Relaxed structures from a DFT study of the ligand transfer F* + AlCl(CH3)2 → CH3* + AlFCl(CH3), which hands CH3 to a top Zr atom (originally bonded to 6 F; already with 1 CH3 in place of as many F) on β-ZrF4(100)

They can include metastable forms and reference structures, such as a clean host or a free molecule. Learned potentials proposed many of the starting structures, and made any amorphous part.

A slab (AlC3ClF127H9Zr32), relaxed in r2SCAN+rVV10 with the first 54 atoms held:
173
Lattice="12.5928 0 0 3.1541 12.1914 0 0 0 30" pbc="T T F"
F 8.293 0.229 6.013
F 3.203 1.425 6
F 3.574 6.325 6.014
F 11.076 7.521 6
F 10.513 4.226 6.604
F 6.764 6.041 6.618
F 5.794 10.322 6.604
F 14.638 12.137 6.618
F 1.495 4.386 6.896
F 9.369 10.482 6.896
F 5.878 0.895 7.079
F 13.751 6.991 7.079
F 4.005 3.724 7.285
F 11.879 9.819 7.285
Zr 4.113 1.719 7.613
Zr 2.83 5.574 7.57
Zr 11.987 7.815 7.613
Zr 10.704 11.67 7.57
F 10.845 2.102 8.087
F 6.126 8.197 8.088
F 8.74 5.354 8.188
F 4.021 11.45 8.188
F 11.486 5.972 8.32
F 6.767 12.068 8.32
F 4.787 5.819 8.4
F 12.66 11.915 8.4
Zr 11.532 0.152 8.48
Zr 10.416 4.125 8.471
Zr 6.812 6.248 8.48
Zr 5.697 10.221 8.471
F 7.436 0.999 9.049
F 2.662 2.151 9
F 2.717 7.094 9.049
F 10.536 8.247 9.001
F 0.376 1.393 9.327
F 5.309 2.244 9.284
F 8.855 3.015 9.265
F 12.305 3.808 9.312
F 6.688 4.335 9.289
F 8.249 7.488 9.327
F 13.182 8.34 9.285
F 4.135 9.111 9.265
F 7.586 9.904 9.312
F 14.561 10.431 9.289
F 2.225 4.56 9.396
F 10.1 10.656 9.396
F 10.72 0.757 10.428
Zr 7.088 2.545 10.386
Zr 1.327 2.974 10.4
F 10.132 5.055 10.414
F 6.001 6.853 10.428
Zr 2.369 8.641 10.386
Zr 9.201 9.069 10.4
F 5.413 11.15 10.414
F 6.182 0.958 11.435
F 1.841 1.194 11.449
F 14.079 7.054 11.439
F 8.633 1.632 11.494
F 3.112 3.349 11.457
F 8.03 4.046 11.475
F 13.386 4.643 11.537
F 9.706 7.292 11.457
F 3.923 7.738 11.484
F 10.965 9.453 11.496
F 3.316 10.146 11.454
F 8.681 10.738 11.543
F 12.292 2.452 11.572
F 5.624 3.467 11.554
F 7.564 8.554 11.571
F 13.499 9.576 11.561
F 12.208 0.09 12.348
Zr 9.382 5.388 12.349
Zr 4.662 11.484 12.34
Zr 10.604 1.462 12.369
F 10.3 3.482 12.359
F 7.494 6.186 12.363
Zr 5.889 7.558 12.365
F 5.577 9.582 12.398
F 5.092 5.686 12.74
F 11.378 5.691 12.776
F 6.671 11.786 12.787
F 12.962 11.781 12.775
F 2.694 5.199 13.097
Zr 13.396 5.991 13.149
F 12.47 7.884 13.146
F 4.59 1.793 13.213
Zr 4.297 3.821 13.156
Zr 12.168 9.909 13.181
F 10.564 11.284 13.17
Zr 8.687 12.089 13.16
F 6.914 1.322 13.897
F 2.582 2.868 13.911
F 1.49 0.633 13.96
F 9.324 1.807 13.999
F 13.053 4.085 14.035
F 8.693 4.309 14.046
F 9.352 6.742 13.988
F 2.176 7.342 13.982
F 4.562 7.867 13.961
F 10.513 8.938 14.03
F 8.341 10.122 14.013
F 3.875 10.419 14
F 11.821 1.845 14.077
F 6.224 3.691 14.051
F 7.067 7.919 14.107
F 14.091 9.729 14.073
F 5.005 0.152 15.127
Zr 0.998 2.327 15.093
Zr 7.796 2.734 15.121
F 4.114 4.55 15.101
F 12.732 6.314 15.094
Zr 8.828 8.419 15.141
Zr 3.1 8.804 15.111
F 12.044 10.65 15.135
F 2.759 1.495 16.033
F 4.879 9.285 16.04
F 8.146 0.855 16.133
F 6.056 2.244 16.225
F 3.536 7.021 16.219
F 10.518 7.603 16.199
F 13.954 8.32 16.237
F 0.388 0.796 16.325
F 9.506 2.934 16.327
F 1.861 3.861 16.26
F 9.742 10.008 16.253
F 12.105 3.118 16.364
F 7.434 4.32 16.372
F 8.18 6.797 16.369
F 7.45 9.18 16.448
F 2.68 10.343 16.493
Zr 12.375 7.241 17.031
Zr 4.506 1.118 17.057
Zr 3.331 5.107 17.066
F 11.433 5.379 17.097
Zr 11.188 11.213 17.059
F 6.727 11.466 17.086
F 5.365 5.485 17.236
F 13.243 11.743 17.226
F 4.035 3.165 17.401
F 14.064 6.045 17.391
F 11.979 9.295 17.394
F 9.363 12.166 17.509
Zr 10.78 3.585 17.897
Zr 5.881 9.678 17.89
Zr 15.171 11.853 17.875
Zr 7.292 5.797 17.951
F 6.31 7.623 17.998
F 9.223 4.943 18.105
F 4.537 11.404 18.187
F 11.514 1.591 18.285
F 4.226 8.975 18.601
F 4.214 1.071 18.915
F 3.384 5.226 18.94
F 12.161 7.169 18.897
F 11.347 11.324 18.934
F 9.36 2.593 19.094
Cl 6.555 3.751 19.324
F 11.849 4.009 19.387
F 6.945 9.945 19.424
F 7.884 6.496 19.599
C 14.8 11.289 19.94
H 14.945 10.202 20.006
H 13.761 11.521 20.201
H 6.991 0.741 20.6
Al 8.348 2.925 20.566
H 15.463 11.755 20.674
H 9.667 5.127 20.909
C 7.664 1.265 21.281
H 8.462 0.565 21.544
C 9.232 4.346 21.535
H 7.105 1.464 22.2
H 10.038 3.939 22.154
H 8.534 4.845 22.213

A slab (AlC3ClF127H9Zr32), relaxed in r2SCAN+rVV10 with the first 54 atoms held:
173
Lattice="12.5928 0 0 3.1541 12.1914 0 0 0 30" pbc="T T F"
F 8.293 0.229 6.013
F 3.203 1.425 6
F 3.574 6.325 6.014
F 11.076 7.521 6
F 10.513 4.226 6.604
F 6.764 6.041 6.618
F 5.794 10.322 6.604
F 14.638 12.137 6.618
F 1.495 4.386 6.896
F 9.369 10.482 6.896
F 5.878 0.895 7.079
F 13.751 6.991 7.079
F 4.005 3.724 7.285
F 11.879 9.819 7.285
Zr 4.113 1.719 7.613
Zr 2.83 5.574 7.57
Zr 11.987 7.815 7.613
Zr 10.704 11.67 7.57
F 10.845 2.102 8.087
F 6.126 8.197 8.088
F 8.74 5.354 8.188
F 4.021 11.45 8.188
F 11.486 5.972 8.32
F 6.767 12.068 8.32
F 4.787 5.819 8.4
F 12.66 11.915 8.4
Zr 11.532 0.152 8.48
Zr 10.416 4.125 8.471
Zr 6.812 6.248 8.48
Zr 5.697 10.221 8.471
F 7.436 0.999 9.049
F 2.662 2.151 9
F 2.717 7.094 9.049
F 10.536 8.247 9.001
F 0.376 1.393 9.327
F 5.309 2.244 9.284
F 8.855 3.015 9.265
F 12.305 3.808 9.312
F 6.688 4.335 9.289
F 8.249 7.488 9.327
F 13.182 8.34 9.285
F 4.135 9.111 9.265
F 7.586 9.904 9.312
F 14.561 10.431 9.289
F 2.225 4.56 9.396
F 10.1 10.656 9.396
F 10.72 0.757 10.428
Zr 7.088 2.545 10.386
Zr 1.327 2.974 10.4
F 10.132 5.055 10.414
F 6.001 6.853 10.428
Zr 2.369 8.641 10.386
Zr 9.201 9.069 10.4
F 5.413 11.15 10.414
F 6.191 0.96 11.441
F 14.074 7.049 11.431
F 9.697 7.29 11.442
F 1.837 1.197 11.462
F 8.638 1.642 11.492
F 3.119 3.363 11.457
F 8.031 4.054 11.455
F 13.401 4.646 11.528
F 3.92 7.736 11.49
F 10.959 9.433 11.509
F 3.314 10.145 11.466
F 8.671 10.744 11.532
F 12.285 2.459 11.576
F 5.629 3.465 11.568
F 7.558 8.558 11.56
F 13.498 9.572 11.562
Zr 9.378 5.392 12.338
F 12.216 0.092 12.355
Zr 10.609 1.463 12.364
F 10.295 3.487 12.393
F 7.488 6.192 12.361
Zr 5.885 7.558 12.365
F 5.573 9.582 12.394
Zr 4.664 11.483 12.354
F 11.38 5.706 12.743
F 12.965 11.783 12.749
F 5.085 5.681 12.756
F 6.671 11.784 12.785
Zr 13.391 5.987 13.149
F 10.564 11.265 13.133
F 4.603 1.789 13.218
Zr 4.29 3.814 13.171
F 2.684 5.191 13.15
F 12.472 7.884 13.152
Zr 12.179 9.913 13.183
Zr 8.689 12.081 13.154
F 6.931 1.267 13.932
F 2.562 2.847 13.874
F 2.172 7.381 13.928
F 1.492 0.625 13.996
F 9.314 1.79 13.981
F 12.981 4.048 13.97
F 8.612 4.343 14.008
F 9.382 6.766 13.954
F 4.579 7.87 13.983
F 8.373 10.115 14.003
F 3.904 10.401 14.036
F 11.803 1.802 14.108
F 6.222 3.659 14.066
F 7.079 7.956 14.074
F 10.565 8.94 14.095
F 14.085 9.755 14.086
F 4.941 0.134 15.109
Zr 0.971 2.352 15.095
Zr 7.823 2.724 15.106
F 4.143 4.535 15.137
F 12.748 6.283 15.104
Zr 8.841 8.408 15.13
Zr 3.091 8.787 15.123
F 12.038 10.746 15.115
F 1.864 4.062 16.006
F 2.776 1.671 16.089
F 9.584 3.225 16.089
F 3.44 6.932 16.149
F 8.243 0.941 16.212
F 6.072 2.174 16.172
F 8.064 6.772 16.198
F 13.932 8.303 16.214
F 4.826 9.174 16.181
F 10.459 7.548 16.251
F 9.731 9.999 16.26
F 0.484 0.784 16.386
F 12.156 3.085 16.423
F 7.42 9.168 16.446
F 7.336 4.22 16.489
F 15.242 10.346 16.484
Zr 4.513 1.126 17.035
Zr 12.36 7.217 17.045
Zr 3.291 5.061 17.081
Zr 11.192 11.227 17.05
F 6.676 11.511 17.082
F 11.477 5.362 17.19
F 5.352 5.704 17.152
F 11.966 9.295 17.308
F 13.248 11.732 17.291
F 4.268 3.284 17.4
F 14.103 6.113 17.495
F 9.359 12.156 17.456
Zr 10.677 3.532 17.943
Zr 7.261 5.74 17.865
Zr 15.182 11.864 17.872
Zr 5.997 9.645 17.951
F 9.177 5.169 18.168
F 4.5 11.171 18.195
F 11.545 1.592 18.363
F 6.944 7.657 18.406
F 9.119 2.577 18.527
Cl 1.786 3.513 18.848
F 4.57 8.649 18.751
F 4.279 1.134 18.897
F 12.156 7.273 18.913
F 11.29 11.245 18.928
F 3.677 5.618 19.02
F 7.012 10.184 19.444
F 6.738 4.958 19.494
F 11.314 4.07 19.63
H 14.981 10.125 19.941
C 14.878 11.22 19.926
H 13.863 11.482 20.247
H 4.881 3.109 20.519
Al 2.897 4.728 20.452
H 13.718 6.572 20.618
H 15.595 11.626 20.644
C 4.266 3.626 21.258
C 1.682 5.952 21.323
H 3.826 2.857 21.899
H 4.938 4.219 21.884
H 13.533 5.407 21.913
H 2.209 6.619 22.011

A slab (CF127H3Zr32), relaxed in r2SCAN+rVV10 with the first 54 atoms held:
163
Lattice="12.5928 0 0 3.1541 12.1914 0 0 0 30" pbc="T T F"
F 8.293 0.229 6.014
F 3.203 1.425 6
F 3.574 6.325 6.014
F 11.076 7.521 6
F 10.513 4.226 6.604
F 6.764 6.041 6.618
F 5.794 10.322 6.604
F 14.638 12.137 6.618
F 1.495 4.386 6.896
F 9.369 10.482 6.896
F 5.878 0.895 7.079
F 13.751 6.991 7.079
F 4.005 3.724 7.285
F 11.879 9.819 7.285
Zr 4.113 1.719 7.613
Zr 2.83 5.574 7.57
Zr 11.987 7.815 7.613
Zr 10.704 11.67 7.57
F 10.845 2.102 8.087
F 6.126 8.197 8.088
F 8.74 5.354 8.188
F 4.021 11.45 8.188
F 11.486 5.972 8.32
F 6.767 12.068 8.32
F 4.787 5.819 8.4
F 12.66 11.915 8.4
Zr 11.532 0.152 8.48
Zr 10.416 4.125 8.471
Zr 6.812 6.248 8.48
Zr 5.697 10.221 8.471
F 7.436 0.999 9.049
F 2.662 2.151 9
F 2.717 7.094 9.049
F 10.536 8.247 9.001
F 0.376 1.393 9.327
F 5.309 2.244 9.284
F 8.855 3.015 9.265
F 12.305 3.808 9.312
F 6.688 4.335 9.289
F 8.249 7.488 9.327
F 13.182 8.34 9.285
F 4.135 9.111 9.265
F 7.586 9.904 9.312
F 14.561 10.431 9.289
F 2.225 4.56 9.396
F 10.1 10.656 9.396
F 10.72 0.757 10.428
Zr 7.088 2.545 10.386
Zr 1.327 2.974 10.4
F 10.132 5.055 10.414
F 6.001 6.853 10.428
Zr 2.369 8.641 10.386
Zr 9.201 9.069 10.4
F 5.413 11.15 10.414
F 6.185 0.964 11.445
F 14.086 7.044 11.428
F 9.706 7.29 11.444
F 1.836 1.195 11.455
F 8.636 1.639 11.493
F 3.116 3.347 11.46
F 8.03 4.052 11.459
F 13.395 4.632 11.548
F 3.922 7.739 11.489
F 10.955 9.442 11.511
F 3.315 10.148 11.459
F 8.67 10.747 11.531
F 12.283 2.457 11.572
F 5.628 3.465 11.567
F 7.56 8.558 11.563
F 13.501 9.579 11.559
Zr 9.381 5.391 12.34
Zr 4.662 11.485 12.347
F 12.209 0.091 12.356
Zr 10.608 1.462 12.368
F 10.291 3.484 12.388
F 7.497 6.195 12.355
Zr 5.887 7.561 12.366
F 5.576 9.586 12.395
F 5.099 5.684 12.758
F 11.385 5.685 12.756
F 6.669 11.784 12.795
F 12.96 11.782 12.753
F 2.697 5.206 13.107
Zr 13.396 5.996 13.149
F 12.471 7.885 13.107
F 10.559 11.264 13.147
F 4.596 1.79 13.235
Zr 4.292 3.819 13.163
Zr 12.175 9.913 13.184
Zr 8.687 12.08 13.158
F 6.931 1.284 13.92
F 2.57 2.879 13.914
F 1.484 0.634 13.975
F 9.318 1.79 13.99
F 8.618 4.34 14.018
F 9.386 6.763 13.958
F 2.171 7.365 13.965
F 4.571 7.883 13.975
F 8.372 10.094 13.992
F 3.884 10.417 14.015
F 11.821 1.835 14.096
F 6.22 3.673 14.075
F 13.051 4.099 14.07
F 7.073 7.94 14.082
F 10.579 8.93 14.109
F 14.075 9.739 14.086
F 4.992 0.107 15.122
Zr 0.991 2.328 15.121
Zr 7.812 2.724 15.109
F 4.126 4.561 15.108
F 12.705 6.345 15.079
Zr 8.839 8.401 15.135
Zr 3.097 8.81 15.125
F 12.04 10.745 15.12
F 2.801 1.532 16.012
F 9.568 3.191 16.115
F 4.846 9.26 16.134
F 8.218 0.94 16.213
F 6.053 2.196 16.182
F 8.071 6.753 16.206
F 3.502 7.012 16.185
F 13.952 8.302 16.245
F 1.884 3.852 16.287
F 10.439 7.57 16.279
F 9.719 10.016 16.254
F 0.493 0.774 16.405
F 12.124 3.056 16.419
F 7.357 4.216 16.521
F 7.425 9.138 16.46
F 15.228 10.368 16.466
Zr 4.508 1.112 17.045
Zr 12.358 7.218 17.036
Zr 3.341 5.122 17.064
F 11.443 5.37 17.112
Zr 11.185 11.226 17.053
F 6.697 11.47 17.1
F 5.388 5.705 17.193
F 11.961 9.293 17.316
F 13.237 11.744 17.283
F 4.133 3.215 17.391
F 14.069 6.032 17.395
F 9.363 12.168 17.491
Zr 10.699 3.543 17.928
Zr 7.302 5.735 17.902
Zr 5.988 9.622 17.948
Zr 15.166 11.847 17.891
F 9.226 5.179 18.217
F 4.483 11.148 18.215
F 11.558 1.573 18.37
F 6.972 7.649 18.437
F 9.179 2.617 18.634
F 4.539 8.579 18.644
F 4.202 1.112 18.898
F 3.446 5.245 18.931
F 12.206 7.224 18.908
F 11.295 11.237 18.931
F 11.644 4.054 19.477
F 6.789 4.923 19.514
F 6.925 10.159 19.491
H 14.868 10.052 19.898
C 14.808 11.15 19.916
H 13.796 11.439 20.221
H 15.521 11.505 20.664

A slab (C2F126H6Zr32), relaxed in r2SCAN+rVV10 with the first 54 atoms held:
166
Lattice="12.5928 0 0 3.1541 12.1914 0 0 0 30" pbc="T T F"
F 8.293 0.229 6.014
F 3.203 1.425 6
F 3.574 6.325 6.014
F 11.076 7.521 6
F 10.513 4.226 6.604
F 6.764 6.041 6.618
F 5.794 10.322 6.604
F 14.638 12.137 6.618
F 1.495 4.386 6.896
F 9.369 10.482 6.896
F 5.878 0.895 7.079
F 13.751 6.991 7.079
F 4.005 3.724 7.285
F 11.879 9.819 7.285
Zr 4.113 1.719 7.613
Zr 2.83 5.574 7.57
Zr 11.987 7.815 7.613
Zr 10.704 11.67 7.57
F 10.845 2.102 8.087
F 6.126 8.197 8.088
F 8.74 5.354 8.188
F 4.021 11.45 8.188
F 11.486 5.972 8.32
F 6.767 12.068 8.32
F 4.787 5.819 8.4
F 12.66 11.915 8.4
Zr 11.532 0.152 8.48
Zr 10.416 4.125 8.471
Zr 6.812 6.248 8.48
Zr 5.697 10.221 8.471
F 7.436 0.999 9.049
F 2.662 2.151 9
F 2.717 7.094 9.049
F 10.536 8.247 9.001
F 0.376 1.393 9.327
F 5.309 2.244 9.284
F 8.855 3.015 9.265
F 12.305 3.808 9.312
F 6.688 4.335 9.289
F 8.249 7.488 9.327
F 13.182 8.34 9.285
F 4.135 9.111 9.265
F 7.586 9.904 9.312
F 14.561 10.431 9.289
F 2.225 4.56 9.396
F 10.1 10.656 9.396
F 10.72 0.757 10.428
Zr 7.088 2.545 10.386
Zr 1.327 2.974 10.4
F 10.132 5.055 10.414
F 6.001 6.853 10.428
Zr 2.369 8.641 10.386
Zr 9.201 9.069 10.4
F 5.413 11.15 10.414
F 1.83 1.189 11.437
F 8.027 4.065 11.447
F 6.208 0.958 11.455
F 8.637 1.649 11.483
F 3.098 3.341 11.486
F 13.392 4.641 11.548
F 14.085 7.058 11.451
F 9.706 7.294 11.461
F 3.924 7.731 11.497
F 10.979 9.442 11.472
F 13.499 9.582 11.539
F 3.311 10.137 11.484
F 8.679 10.741 11.538
F 12.279 2.458 11.556
F 5.624 3.472 11.565
F 7.564 8.555 11.569
Zr 9.381 5.39 12.338
F 12.21 0.087 12.371
Zr 10.611 1.467 12.361
F 10.291 3.493 12.385
F 7.493 6.202 12.37
Zr 5.882 7.558 12.374
F 5.574 9.578 12.38
Zr 4.663 11.485 12.351
F 12.964 11.784 12.734
F 5.1 5.684 12.785
F 11.383 5.705 12.773
F 6.675 11.773 12.76
F 2.698 5.195 13.116
F 10.564 11.272 13.127
F 4.593 1.782 13.172
Zr 4.282 3.809 13.176
Zr 13.402 5.983 13.173
F 12.502 7.896 13.168
Zr 12.189 9.917 13.151
Zr 8.678 12.084 13.158
F 1.516 0.662 13.932
F 6.885 1.235 14.009
F 9.276 1.778 13.954
F 2.625 2.86 14.022
F 8.593 4.328 13.99
F 9.358 6.722 13.997
F 2.185 7.351 14.005
F 4.585 7.898 14.008
F 10.514 8.911 13.956
F 14.142 9.756 14.046
F 8.359 10.155 14.02
F 11.789 1.883 14.056
F 6.21 3.635 14.079
F 13.069 4.076 14.058
F 7.095 7.977 14.094
F 3.985 10.414 14.086
F 4.822 0.178 15.114
Zr 7.828 2.72 15.107
F 4.134 4.574 15.122
F 12.737 6.303 15.111
Zr 8.888 8.43 15.092
F 12.058 10.654 15.075
Zr 0.943 2.287 15.163
Zr 3.088 8.832 15.151
F 9.603 3.216 16.04
F 0.245 0.664 16.154
F 8.247 0.971 16.218
F 2.672 1.495 16.173
F 6.067 2.259 16.233
F 3.468 6.998 16.222
F 10.488 7.553 16.189
F 13.928 8.33 16.247
F 9.823 9.988 16.176
F 1.859 3.871 16.288
F 8.056 6.917 16.318
F 4.888 9.034 16.314
F 7.514 9.307 16.447
F 12.148 3.042 16.489
F 7.414 4.278 16.477
F 2.786 10.352 16.506
Zr 4.522 1.168 17.029
Zr 11.275 11.231 17.05
Zr 3.301 5.11 17.051
F 11.444 5.343 17.145
Zr 12.351 7.203 17.057
F 5.374 5.582 17.161
F 6.543 11.532 17.216
F 13.253 11.669 17.189
F 9.34 12.124 17.321
F 4.09 3.195 17.422
F 14.057 6.047 17.445
F 11.938 9.262 17.381
Zr 10.608 3.526 17.925
Zr 7.275 5.749 17.869
Zr 6.113 9.69 17.884
Zr 15.264 11.846 18.077
F 11.106 1.521 18.227
F 9.21 5.347 18.191
F 6.512 7.667 18.304
F 8.895 2.878 18.533
F 4.344 10.391 18.508
H 1.176 1.939 18.562
F 4.434 1.071 18.902
F 3.472 5.299 18.916
F 12.165 7.193 18.927
F 11.212 11.3 18.925
C 1.019 0.979 19.066
H 1.994 0.546 19.297
F 11.514 3.959 19.522
F 7.05 9.978 19.49
F 6.821 5.194 19.599
H 14.034 9.814 19.555
C 14.356 10.834 19.799
H 0.544 1.224 20.027
H 13.471 11.365 20.164
H 15.079 10.766 20.62
